Computed values

Q: What does r2SCAN+rVV10 give for Cu2SiTe4 (space group P-42m, #111)?
A: The unscreened plasma energy of the conduction electrons is 3.49 eV, the smallest principal Drude plasma energy ħω_p is 3.33 eV, the lowest volume plasmon energy E_p is 1.54 eV, the transparency bandwidth above the plasmon resonance is 0.00 eV, the solar absorptance of an opaque sample is 58 % and the visible light transmission (VLT) through a 10 nm film is 71 %.

Q: What does r2SCAN meta-GGA give for Ca8MgGa2 (space group Immm)?
A: The Ca 3d contribution to N(E_F) in states per eV per Ca atom is 0.40, the Ga 4s contribution to N(E_F) in states per eV per Ga atom is 0.011 and the Ga 4p contribution to N(E_F) in states per eV per Ga atom is 0.32.